{"compound": "m-HfO₂", "system": "Sn–Ti defect pair (Sn(Hf)–Ti(Hf)), charge +1, spin 1/2, about C1 symmetry, nucleus: Ti with 7 O at 1.89 to 2.24 Å, part of the defect, 2.06 Å from the atom with the most spin", "method": "PBEsol on HSE06 geometries", "spin-up minus spin-down electron count in the atom's Voronoi cell [electrons]": -0.027}